Calculated properties

We ran vdW-DF2 on trigonal Pb$_3$Se$_2$Te (P$\bar{3}$m1) (remark: doubtful: it includes the strain energy of another functional's geometry) and found that its formation energy is -0.52 eV/atom.